Calculations on interstitial Zn in CaF2 (space group Fm-3m) with DD-RSH-CAM yield a distance from the Zn atom to its nearest neighbour, F (charge +2) of 2.12 Å, a distance from the Zn atom to its nearest neighbour, F (charge 0) of 2.50 Å and a distance from the Zn atom to its nearest neighbour, F (charge -2) of 2.56 Å.